DFT results

Crystal	Space group	System	Theory	Remark	Result
Y2PdCu3Ga4	P-4m2	-	DFT (PBEsol)	-	bulk modulus 108 GPa
Ag-Zn-In compound Ag<sub>2</sub>Zn<sub>3</sub>In<sub>3</sub>	R32, no. 155	lattice fixed to that of Ag<sub>2</sub>Zn<sub>3</sub>Al<sub>3</sub>	PET-OMat-S (machine-learned potential)	-	shear modulus (Hill average) 44.75 GPa; Young's modulus (Hill average) 121.7 GPa; elastic constant C11 201.1 GPa; elastic constant C12 115.4 GPa; elastic constant C13 119.2 GPa; elastic constant C33 191.7 GPa
SnGeSi<sub>4</sub>N<sub>8</sub>	Pm, no. 6	uniaxial [100] strain of -1%	mBJ	-	electron effective mass 0.50 m_e
CoNi2In	I-4m2	-	r2SCAN meta-GGA	doubtful	density of states within about 0.2 eV of the Fermi level 1.241 states/eV per atom; mean Fermi velocity 1.908 10⁵ m/s; spin polarisation near the Fermi level -72.26 %